Calculated properties

| Formula | System | Method | Remark | Result |
|---|---|---|---|---|
| free-standing (101) slab of polar orthorhombic (Pca21) ZrO<sub>2</sub> with 8 cation layers | polar direction c, O → 2 F exchanges at a density of 1 per 37 Å² per surface, face signs follow the as-cut polarization | r²SCAN+rVV10 | not checked against measurements; the film left that phase as it relaxed, and what it became depends on the search | distance between cation planes 1 and 2, counting from the positively polarised side 1.498 Å; distance between cation planes 2 and 3, counting from the positively polarised side 2.112 Å; distance between cation planes 3 and 4, counting from the positively polarised side 1.583 Å; distance between cation planes 4 and 5, counting from the positively polarised side 2.068 Å; distance between cation planes 5 and 6, counting from the positively polarised side 1.583 Å; distance between cation planes 6 and 7, counting from the positively polarised side 2.112 Å |
| a free-standing (100) film of 6 cation layers cut from monoclinic (P21/c) HfO2 | with 3 H2O taken up on each face per 27 Å² cell | r²SCAN+rVV10 | not checked against measurements; some molecules are loosely bound and turn easily; sensitive to the arrangement of H | vertical distance from cation layer 1 to cation layer 2, counted from the face where the vacuum level is higher 2.241 Å; vertical distance from cation layer 2 to cation layer 3, counted from the face where the vacuum level is higher 2.779 Å; vertical distance from cation layer 3 to cation layer 4, counted from the face where the vacuum level is higher 2.239 Å; vertical distance from cation layer 4 to cation layer 5, counted from the face where the vacuum level is higher 2.778 Å; vertical distance from cation layer 5 to cation layer 6, counted from the face where the vacuum level is higher 2.236 Å |
| free-standing (111) slab of polar orthorhombic (Pca21) Hf<sub>0.5</sub>Zr<sub>0.5</sub>O<sub>2</sub> with 5 cation layers | P ∥ c, alternating Hf/Zr planes, 5 H<sub>2</sub>O(ads)/45 Å² on each face | r²SCAN+rVV10 | not checked against measurements | distance between cation planes 1 and 2, counting from the positively polarised side 2.973 Å; distance between cation planes 2 and 3, counting from the positively polarised side 2.969 Å; distance between cation planes 3 and 4, counting from the positively polarised side 2.965 Å; distance between cation planes 4 and 5, counting from the positively polarised side 2.965 Å |
| free-standing (100) film of 6 cation layers cut from body-centred tetragonal (P42/mnm) GaN | indices based on a 5.5 × 5.5 × 3.2 Å unit cell, bare surfaces | r²SCAN+rVV10 | not checked against measurements | separation of cation layers 1 and 2 (layer 1 outermost, mean of the two faces) 2.620 Å; separation of cation layers 2 and 3 (layer 1 outermost, mean of the two faces) 2.708 Å; separation of cation layers 3 and 4 (layer 1 outermost, mean of the two faces) 2.721 Å |
| free-standing α-Ga<sub>2</sub>O<sub>3</sub>(0001) slab (corundum, R-3c) with 10 cation layers | indices based on a 5.0 × 5.0 × 13.4 Å unit cell, bare surfaces | r²SCAN+rVV10 | not checked against measurements | separation of cation layers 1 and 2 (layer 1 outermost, mean of the two faces) 1.780 Å; separation of cation layers 2 and 3 (layer 1 outermost, mean of the two faces) 2.302 Å; separation of cation layers 3 and 4 (layer 1 outermost, mean of the two faces) 2.260 Å; separation of cation layers 4 and 5 (layer 1 outermost, mean of the two faces) 2.230 Å; separation of cation layers 5 and 6 (layer 1 outermost, mean of the two faces) 2.238 Å |
| a free-standing (100) film of 2 cation layers cut from α-PbO2-type (Pbcn) TiO2 | indexed on a 4.5 × 5.5 × 4.9 Å cell, bare | r²SCAN+rVV10 | not checked against measurements; the film left that phase as it relaxed, and what it became depends on the search | separation of cation layers 1 and 2 (layer 1 outermost, mean of the two faces) 2.173 Å |
| substrate-free SnO<sub>2</sub> film (tetragonal rutile, P42/mnm) with (110) orientation and 4 layers of cations | 2×1 surface unit cell, area 43 Å², NH<sub>3</sub> adsorbed on both sides, 1 on each | r²SCAN+rVV10 | not checked against measurements | separation of cation layers 1 and 2 (layer 1 outermost, mean of the two faces) 3.388 Å; separation of cation layers 2 and 3 (layer 1 outermost, mean of the two faces) 3.358 Å |